S4 Se2 Ti1 Zr2 [P3m1, no. 156], +1% axial strain in the [11-20] direction; r²SCAN+D3(BJ); energy relative to the unstrained cell: 0.800 meV/atom; uniaxial stress, positive in tension: 1.238 GPa
Ag1 Hf1 Pd1 [I4mm, no. 107], -0.5% axial strain in the [110] direction; CHGNet 0.3.0 (machine-learned potential); energy relative to the unstrained cell: 0.132 meV/atom; uniaxial stress, positive in tension: -0.454 GPa